| crystal | space group | system | functional | remark | result |
|---|---|---|---|---|---|
| CdHg2SeTe2 | P3m1 | - | HSEsol | - | computed gap between filled and empty levels 0.040 eV |
| In2GaP3 | P3m1 | neutral P vacancy (site 6 of 6), 36-atom cell | DFT (PBEsol) | - | computed gap between filled and empty levels 0.000 eV |
| Cr1 Cu1 Hf1 Se4 | No. 10 | neutral Se self-interstitial (Se(i)), 28-atom host supercell | DFT (r2SCAN) | - | computed gap between filled and empty levels 0.000 eV |
| C | - | P substituting for C in a sheet, 1 in 32 | hybrid DFT (HSE06) | - | computed gap between filled and empty levels 1.083 eV; net spin moment of the cell 1 μB; largest spin moment on one atom 0.107 μB |
| ordered Mg0.2Cd0.4Zn0.4O | No. 160 | Sn substituting for Cd (SnCd) (site 1 of 2), 1/6 substitution | DFT-LDA | - | computed gap between filled and empty levels 0.136 eV |
| Ga2PAs | R3m | Sn substituting for As (site 2 of 2), 1 in 8 | BLYP+D3 | doubtful: the moment doesn't fit the electron count, so bands are partly filled on this k-mesh | computed gap between filled and empty levels 0.000 eV |
| ordered Si0.5Sn0.5 | No. 44 | neutral vacant Sn site (VSn) (site 3 of 3), 30-atom host supercell | DFT (PBEsol) | - | computed gap between filled and empty levels 0.000 eV |
| ordered Sn0.25Ge0.75Se0.5Te0.5 | No. 6 | neutral Te on the Ge site (TeGe) (site 2 of 3), 32-atom host supercell | rVV10 | - | computed gap between filled and empty levels 0.187 eV |
| Ge3 N8 Si2 Ti1 | No. 6 | C substituting for N (CN) (site 2 of 8), 1/24 substitution | hybrid DFT (HSE06) | - | computed gap between filled and empty levels 1.974 eV; net spin moment of the cell 1 μB; largest spin moment on one atom 0.376 μB |
| Se4 Sn1 Zr1 | No. 164 | neutral vacant Sn site (VSn), 24-atom host supercell | DFT-LDA | - | computed gap between filled and empty levels 0.026 eV |
| ordered Sc0.5In0.5N | No. 156 | Pb substituting for In (PbIn) (site 1 of 3), 1/9 substitution | PBE0 | - | computed gap between filled and empty levels 0.000 eV |
| monoclinic zinc tungstate | - | N substituting for O (NO) (2-fold site), 1/16 substitution | hybrid DFT (HSE06) | - | computed gap between filled and empty levels 1.869 eV; net spin moment of the cell 1 μB; largest spin moment on one atom 0.573 μB |